Simulation summary

formula & case & theory & remark & result \\
\hline
Si(111) with a full layer of H, one on each top Si atom & etch step (*Si)SiI3 + H(g) → *Si• + SiHI3(g) (H• breaking the last Si-Si back bond), 1.15 nm^2 surface supercell & HSE06-D3(BJ)//r²SCAN+rVV10 & not checked against measurements & E_ads before reaction (negative = bound) -0.02 eV; energy of the separated products relative to the separated reactants -0.37 eV; reaction energy with products still adsorbed, relative to the separated reactants -1.09 eV; energy change on desorption of the gaseous product 0.72 eV \\
α-cristobalite SiO2(101) with 4.9 Si-CH3 per nm² & etch step (*O)3Si(CH3) + HCl(g) → (*O)3SiCl + CH4(g) (HCl replacing CH3), supercell cross-section 1.63 nm² & HSE06-D3(BJ)//r²SCAN+rVV10 with a ωB97M-V cluster correction & not checked against measurements & adsorption energy E_ads before reaction (negative = exothermic) -0.30 eV; E_rxn (non-interacting products minus non-interacting reactants) -1.07 eV; relative energy of the adsorbed product state (separated reactants = 0) -1.16 eV; E_des of the gaseous product 0.09 eV \\
clean Si(001)-2×1, with its top layer of Ge & reaction Ge2H6(g) → GeH3* + GeH3* (dissociative adsorption; the two halves go to facing atoms of two dimer rows) at whichever two nearby dimer atoms give the lowest path (bare Ge and bare Ge), 2.36 nm² cell & rev-vdW-DF2//r²SCAN+rVV10 & not checked against measurements & E_ads before reaction (negative = bound) -0.56 eV; reaction energy relative to the separated reactants -1.23 eV; reaction energy for the lowest-energy site found, from separated reactants to product -1.72 eV \\